1. La3Ge5 (Fdd2): DFT-r2SCAN resistivity times mean free path along worst axis 47.3 ×10⁻¹⁶ Ω m²
2. Sc5Sn4 (P6_3/mcm): DFT-r2SCAN resistivity times mean free path along worst axis 53.7 ×10⁻¹⁶ Ω m²